DFT results

compound	symmetry	case	theory	remark	result
Sc2MnRh3	No. 164	(10-10) surface, d_slab = 11.5 Å	DFT (PBEsol)	-	DOS within ~0.2 eV of E_F 0.552 states/eV per atom; spin polarization around the Fermi energy 7.19 %; largest single-site spin moment (m_max) 3.797 Bohr magnetons
BaPdAgZn	-	slab model of the (11-20) surface, ~9 Å thick, outermost Ag replaced by Mg	mBEEF	doubtful	DOS within ~0.2 eV of E_F 0.454 states/eV per atom
Y6Zn5Al	Cmmm	(010) surface, 22.5 Å film	optPBE-vdW	-	DOS within ~0.2 eV of E_F 0.954 states/eV per atom
FeCo3	No. 166	-	HSE06 hybrid DFT	-	DOS within ~0.2 eV of E_F 0.336 states/eV per atom; spin polarization around the Fermi energy -40.54 %; largest single-site spin moment (m_max) 3.094 Bohr magnetons
MgLa2Zn	Fm-3m	(110) surface, 8.0 Å film	DFT (PBEsol)	-	DOS within ~0.2 eV of E_F 0.947 states/eV per atom
FeCuO	No. 129	two-dimensional (2D) nanosheet, 1L	rVV10	not the ground state	DOS within ~0.2 eV of E_F 0.804 states/eV per atom; spin polarization around the Fermi energy -53.15 %; largest single-site spin moment (m_max) 2.902 Bohr magnetons
SrAgIn2Sn	No. 107	-	HSE06 hybrid DFT	-	DOS within ~0.2 eV of E_F 0.178 states/eV per atom
BaIr2	No. 212	(001) surface, d_slab = 6.7 Å	DFT (PBEsol)	-	DOS within ~0.2 eV of E_F 0.641 states/eV per atom
WNi3	No. 194	-	DFT-LDA	-	DOS within ~0.2 eV of E_F 0.971 states/eV per atom
La4GeSb	-	slab model of the (001) surface, thickness: approx. 9 Å, indexing: ordered cell, substitution: Bi for outermost Sb	DFT-LDA	-	DOS within ~0.2 eV of E_F 1.323 states/eV per atom
PdCu3	No. 139	(100) surface, d_slab = 5.5 Å	HSE06 hybrid DFT	-	DOS within ~0.2 eV of E_F 0.198 states/eV per atom
ZrTi2C3	I4/mmm	(110) surface, 6.7 Å film	HSE06 hybrid DFT	-	DOS within ~0.2 eV of E_F 0.129 states/eV per atom
Nb4N5	I4/m	(110) surface, 14.5 Å film	r²SCAN+SOC	-	DOS within ~0.2 eV of E_F 0.178 states/eV per atom
SrPtAs	No. 187	(11-20) surface, d_slab = 10.6 Å	HSEsol	-	DOS within ~0.2 eV of E_F 0.305 states/eV per atom
ZrRuFeSn	F-43m	(110) surface, 4.4 Å film	r²SCAN+rVV10	-	DOS within ~0.2 eV of E_F 0.898 states/eV per atom; spin polarization around the Fermi energy -33.04 %; largest single-site spin moment (m_max) 2.546 Bohr magnetons
WRhPtNi	No. 119	(100) surface, d_slab = 5.7 Å	vdW-DF	-	DOS within ~0.2 eV of E_F 1.153 states/eV per atom